1. InPdTi, (10-10) film, thickness ≈ 8 Å, Mg substituted for the outermost In: r2SCAN meta-GGA work function φ 3.90 eV
2. Mg8Au3Bi2 (Cmmm), (010) surface, 14.6 Å film: HSE12s work function φ 4.50 eV
3. RbCuCl3 (rubidium copper trichloride) (I4/mcm, No. 140), (100) surface, 7.0 Å slab: r2SCAN meta-GGA work function φ 6.54 eV
4. PtIrSi (110) (F-43m, No. 216), 8.0 Å slab: r2SCAN+D3(BJ)-ATM work function φ 5.13 eV
5. Al2W3Ti3 (10-10) (R32, No. 155), 4.1 Å slab: DFT (PBEsol) work function φ 3.95 eV
6. Rh3Ir, (111) film, thickness ≈ 11 Å, Pt substituted for the outermost Ir: DFT-LDA work function φ 5.64 eV
7. BiCsN (110) (C2/m, No. 12), 9.2 Å slab: r2SCAN+SOC work function φ 1.93 eV
8. YPd2Au8 (C2/m), (100) surface, 14.4 Å film: HSE06 hybrid DFT work function φ 4.69 eV
9. RuSc4Mg3 (110) (P4/mmm, No. 123), 4.5 Å slab: r2SCAN meta-GGA work function φ 3.37 eV
10. Rh2O3(II)-type Fe2O3 (Pbcn), (100) surface, 10.3 Å film: DFT (PBEsol) (remark: doubtful) work function φ 4.61 eV [measured: Fe2O3 (R-3c): work function = 5.4 eV (average for clean surface)]
11. RhZrMg (100) (P4/nmm, No. 129), 6.5 Å slab: r2SCAN meta-GGA work function φ 3.31 eV
12. Zn2Ag5Ba (010) (Immm, No. 71), 7.6 Å slab: r2SCAN meta-GGA work function φ 3.49 eV
13. Ga4Mg2Ca3 (110) (C2/m, No. 12), 12.4 Å slab: BEEF-vdW work function φ 3.42 eV
14. Pt (platinum) (Fm-3m, No. 225), (311) surface, 5.9 Å slab: r2SCAN+SOC work function φ 5.88 eV [measured: Pt (fcc, Fm-3m): work function = 5.65 eV (298 K)]
15. Al6IrSi2 (10-10) (P-62m, No. 189), 5.8 Å slab: HSE06 hybrid DFT work function φ 4.07 eV
16. Ta2NbAsP2 (Amm2), (010) surface, 5.0 Å film: HSE06 hybrid DFT work function φ 4.41 eV
17. TaHfGe (001) (P4/nmm, No. 129), 22.2 Å slab: MGGAC work function φ 2.84 eV
18. SnTi6Sb2 (10-10) (P-62m, No. 189), 18.6 Å slab: HISS work function φ 3.78 eV
19. NbNiSn (F-43m), (110) surface, 6.3 Å film: HSE06 hybrid DFT work function φ 4.56 eV
20. PtCoIr2 (11-20) (R3m, No. 160), 6.7 Å slab: DFT (PBEsol) work function φ 4.89 eV
21. ZnRh2Y3Mg3 (10-10) (P-62m, No. 189), 12.8 Å slab: HSE06 hybrid DFT work function φ 3.04 eV
22. Rh2HfLa (110) (P4/mmm, No. 123), 9.2 Å slab: HSE06 hybrid DFT work function φ 3.22 eV
23. IrRuSc2 (110) (Fm-3m, No. 225), 6.7 Å slab: TM work function φ 4.38 eV
24. Sc6Zn5Sn, (010) film, about 7 Å thick ({110} on the underlying cubic axes), with Lu for the outermost Sc: HSE06 hybrid DFT work function φ 3.65 eV
25. ordered Ta0.8Nb0.2C, (001) film, thickness ≈ 9 Å, Hf substituted for the outermost Ta: BEEF-vdW work function φ 3.57 eV
26. ZrSc2Mg2 (101) (I4/mmm, No. 139), 9.5 Å slab: v2-sregTM work function φ 3.47 eV
27. ZnYMgCa, (110) film, thickness ≈ 10 Å, Sc substituted for the outermost Ca: r2SCAN meta-GGA work function φ 3.33 eV
28. AuNi (001) (P4/nmm, No. 129), 13.9 Å slab: HSE06 hybrid DFT (remark: doubtful) work function φ 4.78 eV
29. NiPt2Fe (100) (I-4m2, No. 119), 9.3 Å slab: DFT (PBEsol) work function φ 5.08 eV
30. ZnCo4 (110) (I4/m, No. 87), 7.8 Å slab: HSE06 hybrid DFT (remark: doubtful: the run may have ended in a false, metastable or unconverged electronic or spin state) work function φ 3.71 eV
31. AlTi4Sb, (110) film, thickness t ≈ 10 Å (ordered-cell indices): r2SCAN meta-GGA work function φ 2.99 eV
32. SrRhCoAs2 (I-4m2), (100) surface, 3.9 Å film: r2SCAN meta-GGA (remark: doubtful) work function φ 4.40 eV